compound & symmetry & system & method & remark & IP [eV] \\
\hline
calcium metagermanate perovskite & Pnma, orthorhombic & (001) facet, 5.3 Å film & HISS & - & 6.80 \\
potassium hexafluoroiridate(V) (KIrF$_6$) & - & (11-20) slab, about 8 Å thick (on the ordered crystal's own axes), with Br for the outermost F & GGA-PBEsol & - & 5.86 \\
Zn$_3$CdMgTe$_5$ & Imm2, orthorhombic & (100) facet, 8.8 Å film & LDA & - & 5.50 \\
ZrReS4 & C2/m & sheet, 2 layers & HSE06 & - & 6.22 \\
4H-germanium & - & (10-11) facet, 4.2 Å film, hydrogen-capped & r²SCAN & - & 5.15 \\
Rb$_2$TeO$_2$F$_4$ & C2/m, monoclinic & (110) facet, 5.2 Å film & r²SCAN+D4 & - & 5.72 \\
Zn$_2$CdSeTe$_2$ & I-4m2, tetragonal & (100) facet, 8.6 Å film & PBEsol+D3 & - & 5.31 \\
PdLiKCl$_6$ & P312, trigonal & (11-20) facet, 6.3 Å film & r²SCAN & - & 7.42 \\
BiCuBaTe$_3$ & P2$_1$/m, monoclinic & (010) facet, 8.8 Å film & GGA-PBEsol & - & 4.45 \\
Cs2PdTeO6 & P-3m1 & (11-20) surface, 12.8 Å film & HSE12s & - & 7.36 \\
TaIrO4 & C2/m & (100) surface, 5.9 Å film & GGA-PBEsol & - & 6.41 \\
NaPdO6I & P312 & (11-20) surface, 10.3 Å film & HLE16 & - & 8.36 \\
beryllium nitride (Be$_3$N$_2$) & P6$_3$/mmc, hexagonal & (10-10) facet, 9.8 Å film & N12-SX & - & 5.54 \\
thortveitite-type calcium pyroarsenate & - & (110) facet, 16.6 Å film & r²SCAN & doubtful: the cells may differ in a second way, such as a distortion that only some of them made, so their differences needn't come from the stated change & 6.87 \\
KAuCl2 & C2/m & (100) surface, 12.2 Å film & GGA-PBEsol & - & 6.29 \\
Sr$_4$SbTe$_2$Cl & I4/mmm, tetragonal & (100) facet, 6.5 Å film & GGA-PBEsol & - & 3.90 \\
IrPTe & P2$_1$3, cubic & (001) facet, 9.0 Å film & HISS & - & 5.45 \\
InBiS & C2/m & sheet, 1 layer & r²SCAN+D3(BJ) & - & 4.94 \\
Pb4SnSTe4 & Cm & (010) surface, 4.6 Å film & LDA & - & 4.98 \\
SnGeSe$_4$ & P-42c, tetragonal & (101) facet, 15.1 Å film & GGA-PBEsol & - & 5.10 \\
Pb5S2I6 & C2/m & sheet, 1 layer & r²SCAN+rVV10 & - & 6.15 \\
SnGe$_3$ & Pmm2, orthorhombic & (110) facet, 10.6 Å film, hydrogen-capped & r²SCAN+D3(BJ)-ATM & - & 4.64 \\
tetragonal potassium borohydride & - & (001) facet, 6.5 Å film & MS2 & - & 7.03 \\
Bi$_5$Sb$_7$ & Cm, monoclinic & (010) facet, 6.6 Å film & r²SCAN & - & 4.70 \\
MgZn2S3 & Cmc21 & (100) surface, 5.8 Å film & LAK & - & 6.91 \\
SnZr$_2$Hf$_2$S$_{10}$ & C2/m, monoclinic & 2D sheet, 2 layers & HISS & - & 7.59 \\
In2GaNSb2 & P3m1 & (11-20) surface, 6.2 Å film & GGA-PBEsol & - & 4.63 \\
Al$_3$In$_2$Sb$_5$ & I-4m2, tetragonal & (100) facet, 4.5 Å film & HSE06 & - & 5.31 \\
TaGaOCl4 & C2, No. 5 & two-dimensional crystal, 2 layers & HSE06 & - & 7.46 \\
SnZrS$_2$Se$_2$ & Pmn2$_1$, orthorhombic & 2D sheet, 1 layer & HSE06+D3(BJ) & - & 6.73 \\
MgHg2ZnTe4 & R3m & (11-20) surface, 4.5 Å film & HLE16 & - & 6.72 \\
roterbärite (BiPdCuSe$_3$) & - & (010) facet, 7.9 Å film & HISS & - & 5.91 \\